crystal  space group  system  method  remark  surface energy [J/m²]
(11-20)-oriented Ga2In3As2Sb3 surface  R3m, no. 160  8.8-Å-thick slab  r2SCAN+SOC  doubtful: it includes the strain energy of another functional's geometry  0.48
(010)-oriented AuCa2Ge2 surface  C2/m, no. 12  4.4-Å-thick slab  PET-MAD-S 1.6 (machine-learned potential)  -  0.96
(110)-oriented MnNb4Ta3 surface  P4/mmm, no. 123  9.1-Å-thick slab  HSE06  doubtful: it includes the strain energy of another functional's geometry  2.49
Zr2Pt2Ga  C2/c  (010) surface, 8.4 Å film  HSE12  doubtful: it includes the strain energy of another functional's geometry  1.89